DFT results

Task: estimate the rev-vdW-DF2 result for a vacancy of Mo beside O on S's site in free-standing monolayer 2H-MoS2 (remark: not checked against measurements).
Answer: formation energy when neutral (from O2 gas, bcc Mo and α-S) 5.47 eV

Task: estimate the rev-vdW-DF2 result for free-standing 2H-WSe2 monolayer with an adsorbed Al atom (remark: not checked against measurements).
Answer: neutral defect formation energy referenced to fcc Al 2.25 eV

Q: What does hybrid DFT (HSE06) give for Ti on W's site beside a vacancy of S in free-standing monolayer 2H-WS2 (remark: a lower bound, as the guest's own compounds aren't counted; not checked against measurements)?
A: The W-rich formation energy for charge state q = 0, with titanium supplied from its hcp metal is 1.17 eV and the S-rich formation energy for charge state q = 0, with titanium supplied from its hcp metal is -0.20 eV.

Q: What does rev-vdW-DF2 give for yttrium on the nitrogen site in freestanding monolayer h-BN (remark: the same atoms are lower as another defect; a lower bound, as the guest's own compounds aren't counted; not checked against measurements)?
A: The B-rich formation energy for charge state q = 0, with yttrium supplied from its hcp metal is 6.93 eV and the N-rich formation energy for charge state q = 0, with yttrium supplied from its hcp metal is 9.48 eV.

Task: estimate the r2SCAN+rVV10 result for Cr_Mo defect in a free-standing 2H-MoTe2 monolayer (remark: a lower bound, as the guest's own compounds aren't counted; not checked against measurements).
Answer: E_form of the neutral defect, Mo-rich, Cr reference: bcc bulk 0.68 eV and E_form of the neutral defect, Te-rich, Cr reference: bcc bulk 0.01 eV

Q: What does rev-vdW-DF2 give for Au on Se's site in free-standing monolayer 2H-MoSe2 (remark: not checked against measurements)?
A: The formation energy when neutral (from fcc Au and solid Se) is 2.96 eV.